Calculated properties

GeO3Pb [Cm, No. 8], [100] axis strained by +2%, remaining dimensions unchanged by LDA → strain energy 0.431 meV atom⁻¹, uniaxial normal stress (compression negative) 0.874 GPa